{"formula": "S-substituted amorphous HfO2 (10.0 O/nm² replaced, initially bare surface)", "case": "reaction O(surface) + H2S(g) → S(surface) + H2O(g), lateral cell area of 1.20 nm²", "xc": "RPBE//r2SCAN+rVV10", "remark": "not checked against measurements; a rebuilt layer, which a real surface needn't reach; one patch of a glass that a learned potential made; the slab may be too thin", "mean reaction energy between zero coverage and this coverage [eV]": 0.54, "average reaction energy from 7.5 per nm² to this coverage [eV]": 0.86}
{"formula": "S adsorbed on clean Cu(111), coverage 9.1 nm⁻²", "case": "reaction 1/2 S2(g) → S(surface), lateral cell area of 0.66 nm²", "xc": "RPBE//r2SCAN+rVV10", "remark": "r2SCAN+rVV10 missed its lab check; a rebuilt layer, which a real surface needn't reach", "mean reaction energy between zero coverage and this coverage [eV]": -1.18, "average reaction energy from 6.1 per nm² to this coverage [eV]": -0.79}
{"formula": "Si(100)-(2×1), with one H on each dimer atom, after replacing 3.4 H per nm² by F", "case": "reaction H(surface) + HF(g) → F(surface) + H2(g), 1.18 nm² cell", "xc": "RPBE//r2SCAN+rVV10", "remark": "r2SCAN+rVV10 missed its lab check on metals", "mean reaction energy between zero coverage and this coverage [eV]": -0.84, "average reaction energy from 1.7 per nm² to this coverage [eV]": -0.83}
{"formula": "originally adsorbate-free β-Si3N4(10-10) with 1.5 × 10¹⁴ N atoms/cm² each replaced by 3 Cl", "case": "reaction N(surface) + 3 HCl(g) → 3 Cl(surface) + NH3(g), lateral cell area of 1.32 nm²", "xc": "RPA@PBEsol//r2SCAN+rVV10", "remark": "not checked against measurements; a rebuilt layer, which a real surface needn't reach", "mean reaction energy between zero coverage and this coverage [eV]": -5.43}